{"formula": "Ca4NiCo3", "sg": "Pmm2", "xc": "DFT (r2SCAN)", "remark": "doubtful: it includes the strain energy of another functional's geometry", "heat of formation [eV atom⁻¹]": 0.2}
{"formula": "Sr2UCu2S5", "sg": "C2/m", "case": "+3% uniaxial strain along [001]", "xc": "DFT-PBEsol", "maximum first-shell bond length around uranium [Å]": 2.710, "mean transverse normal strain [%]": -0.699}
{"formula": "Au2CuPbSe4", "sg": "I-42m", "xc": "DFT (r2SCAN)", "remark": "doubtful: it includes the strain energy of another functional's geometry", "heat of formation [eV atom⁻¹]": -0.1}
{"formula": "MoMnAs", "sg": "P4/nmm", "xc": "DFT-PBEsol", "remark": "not the ground state", "ρ [g/cc]": 8.389, "mean nearest-neighbour distance [Å]": 2.511, "lattice parameter a [Å]": 3.735, "c lattice constant [Å]": 6.407, "⟨d⟩ from the Mo site to its 12 NNs [Å]": 2.695}